{"compound": "W₄ScY", "space_group": "#216", "method": "r2SCAN meta-GGA", "average net Bader charge per Y atom [e]": 1.54, "average net Bader charge per Sc atom [e]": 1.55, "average net Bader charge per W atom [e]": -0.77}
{"compound": "Ni₇SbAs₂", "space_group": "#139", "method": "r2SCAN meta-GGA", "average net Bader charge per Ni atom [e]": 0.04, "average net Bader charge per Sb atom [e]": 0.25, "average net Bader charge per As atom [e]": -0.28}
{"compound": "Au₅AgSc₄", "space_group": "#123", "method": "r2SCAN meta-GGA", "average net Bader charge per Sc atom [e]": 1.67, "average net Bader charge per Ag atom [e]": 0.05, "average net Bader charge per Au atom [e]": -1.35}
{"compound": "Bi₃AlSr₃", "space_group": "#64", "method": "r2SCAN+rVV10", "average net Bader charge per Sr atom [e]": 1.41, "average net Bader charge per Al atom [e]": 1.29, "average net Bader charge per Bi atom [e]": -1.83}